Crystal; Symmetry; Functional; Result
RbTl₂PaF₈ (rubidium thallium protactinium fluoride); No. 119; DFT-r2SCAN; "Pa 6d orbital occupancy per atom 1.3; Pa 6d-band center vs. VBM (occupied states) -3.77 eV; Pa 5f orbital occupancy per atom 1.3; Pa 5f-band center vs. VBM (occupied states) -2.65 eV; F 2p orbital occupancy per atom 5.5; F 2p-band center vs. VBM (occupied states) -2.50 eV"
LaPtO₃ (lanthanum platinum oxide); No. 11; DFT-r2SCAN; "zz component of the La electric-field-gradient tensor in its principal axis system 22.2 ×10²¹ V/m²; EFG asymmetry parameter η at the La site 0.29; unsigned quadrupole coupling constant (QCC) of La 111 MHz; highest pure quadrupole resonance frequency of lanthanum 23.5 MHz"
CaCeY₂N₄ (calcium cerium yttrium nitride); No. 10; DFT-r2SCAN; "electron density-of-states effective mass 0.63 m0; CB effective density of states at 300 K 1.3e+19 per cm³; energy of the next conduction band above the lowest one 0.39 eV; hole effective mass mh* 0.82 m0; density of states effective mass of holes 1.6 m0; effective density of states for holes at T = 300 K 5e+19 per cm³"
Cd₂ZnS₃ (cadmium zinc sulfide); No. 44; DFT-r2SCAN; "zz component of the Cd electric-field-gradient tensor in its principal axis system -1.49 ×10²¹ V/m²; EFG asymmetry parameter η at the Cd site 0.23; zz component of the Zn electric-field-gradient tensor in its principal axis system -1.07 ×10²¹ V/m²; EFG asymmetry parameter η at the Zn site 0.94; unsigned quadrupole coupling constant (QCC) of Zn 3.16 MHz; highest pure quadrupole resonance frequency of zinc 0.842 MHz"